DFT results

K3InI4 in I4/mmm, +3% uniaxial strain along [100], other dimensions held
functional: DFT-r2SCAN
mean clamped-ion dielectric constant: 3.472
n_∞ (orientational average): 1.863

KNa2P in Immm
functional: DFT-r2SCAN
mean clamped-ion dielectric constant: 5.779
n_∞ (orientational average): 2.404

silver sulfide AgS2 in Cc
functional: DFT-PBEsol
mean clamped-ion dielectric constant: 8.697
n_∞ (orientational average): 2.949

K4InI4Br in Cm
functional: DFT-PBEsol
mean clamped-ion dielectric constant: 3.604
n_∞ (orientational average): 1.898